Simulation summary

Calculations on the reaction GeH2(g) + H* → GeH3* (insertion in a surface bond) at a surface Ge atom next to Si on H-covered Si(001)-2×1 (2.36 nm² cell) with transition-state theory on ωB97M-V//r2SCAN+rVV10 (remark: not checked against measurements) yield a log10 of the surface reaction rate constant in s⁻¹, starting from the adsorbed state, at 400 °C of 10.7, a log10 of the surface reaction rate constant in s⁻¹, starting from the adsorbed state, at 600 °C of 11.4, a log10 of the surface reaction rate constant in s⁻¹, starting from the adsorbed state, at 800 °C of 11.9 and a log10 of the surface reaction rate constant in s⁻¹, starting from the adsorbed state, at 1000 °C of 12.2.
With transition-state theory on ωB97M-V//r2SCAN+rVV10 with a CCSD(T) cluster correction, we obtain for the reaction H* + H* → H2(g) (recombinative desorption) with one atom from each of two neighbouring top atoms that aren't dimerised (SiH-H and SiH-H) on H-terminated Si(001)-(2×1) under −1.5% in-plane strain (2.29 nm² cell) (remark: r2SCAN+rVV10 missed its lab check on barriers; a lower path may exist) a common logarithm of the reaction rate constant over the barrier (s⁻¹) at T = 400 °C of -8.5, a common logarithm of the reaction rate constant over the barrier (s⁻¹) at T = 600 °C of -3.5, a common logarithm of the reaction rate constant over the barrier (s⁻¹) at T = 800 °C of -0.3 and a common logarithm of the reaction rate constant over the barrier (s⁻¹) at T = 1000 °C of 1.9.
Calculations on the reaction O-SiH3* + NH3 → O-SiH2(NH2)* + H2 (co-reactant's ligand exchange; following O-H* + SiH3(NiPr2) → O-SiH3* + HNiPr2; the grafted Si is bonded to one O of the surface) on α-cristobalite SiO2(101) with 4.9 single silanols per nm² (1.63 nm² cell) with transition-state theory on HSE06-D3(BJ)//r2SCAN+rVV10 (remark: r2SCAN+rVV10 missed its lab check on barriers; a higher saddle may lie on the way) yield a log10 of the surface reaction rate constant in s⁻¹, starting from the adsorbed state, at 300 °C of -0.2 and a log10 of the surface reaction rate constant in s⁻¹, starting from the adsorbed state, at 400 °C of 1.3.
Calculations on the reaction N-Hf(NH2)(NMe2)2* + NH3 → N-Hf(NH2)2(NMe2)* + HNMe2 (co-reactant's ligand exchange; following N-H* + Hf(NMe2)4 → N-Hf(NMe2)3* + HNMe2 and then N-Hf(NMe2)3* + NH3 → N-Hf(NH2)(NMe2)2* + HNMe2; the grafted Hf is bonded to one NH and one NH2 of the surface) on β-Si3N4(0001) substrate with reactive-site densities of 6.0 NH2/nm² and 6.0 NH/nm² (1.50 nm² cell) with transition-state theory on HSE06-D3(BJ)//r2SCAN+rVV10 (remark: r2SCAN+rVV10 missed its lab check on barriers; the products lie above the transition state) yield a log10 of the surface reaction rate constant in s⁻¹, starting from the adsorbed state, at 300 °C of 7.2 and a log10 of the surface reaction rate constant in s⁻¹, starting from the adsorbed state, at 400 °C of 8.0.
With transition-state theory on r2SCAN+rVV10, we obtain for the reaction Ge-H* + BCl3 → Ge-BCl2* + HCl (ligand exchange on a hydrogen-ended surface) on dimerized Ge(100)-(2×1), θ(H) = 1 ML, one H on every dimer atom (1.28 nm² cell) (remark: not checked against measurements) a log10 of the surface reaction rate constant in s⁻¹, starting from the adsorbed state, at 300 °C of 1.8 and a log10 of the surface reaction rate constant in s⁻¹, starting from the adsorbed state, at 400 °C of 3.5.
Calculations on the reaction H* + H* → H2(g) (recombinative desorption) at neighbouring atoms of two dimers in one row (Si-H and Si-H) on H-covered Si(001)-2×1, with one P atom in the nearest like top site that isn't bonded to the site (no H on P, 2.36 nm² cell) with transition-state theory on r2SCAN+rVV10 (remark: this method missed its lab check on barriers) yield a common logarithm of the reaction rate constant over the barrier (s⁻¹) at T = 400 °C of -3.2, a common logarithm of the reaction rate constant over the barrier (s⁻¹) at T = 600 °C of 0.8, a common logarithm of the reaction rate constant over the barrier (s⁻¹) at T = 800 °C of 3.3 and a common logarithm of the reaction rate constant over the barrier (s⁻¹) at T = 1000 °C of 5.0.
Calculations on the reaction BH2* → BH* + H* (decomposition of an adsorbed fragment; the group's H moves to a surface Si atom that is two bonds from its site) at two neighbouring top atoms (Si-BH2 and bare Si) on otherwise H-covered (0001) surface of 4H-SiC (0.98 nm² cell) with transition-state theory on RPBE//r2SCAN+rVV10 (remark: r2SCAN+rVV10 missed its lab check on barriers) yield a common logarithm of the reaction rate constant over the barrier (s⁻¹) at T = 1100 °C of 10.1, a common logarithm of the reaction rate constant over the barrier (s⁻¹) at T = 1350 °C of 10.5 and a common logarithm of the reaction rate constant over the barrier (s⁻¹) at T = 1600 °C of 10.8.
With transition-state theory on r2SCAN+rVV10, we obtain for the reaction Mg(C5H5)2(g) + H* → MgC5H5* + C5H6(g) (exchange with a surface group; the molecule's C atom bonds to the surface group's H atom, and the rest of the molecule stays on the surface) at a surface Al atom on H-covered AlN(0001) (H on three top atoms in four, 1.00 nm² cell) (remark: not checked against measurements; the products lie above the transition state) a log10[k(1100 °C)/s⁻¹], starting from an intermediate of 5.0, a log10[k(1350 °C)/s⁻¹], starting from an intermediate of 6.3 and a log10[k(1600 °C)/s⁻¹], starting from an intermediate of 7.2.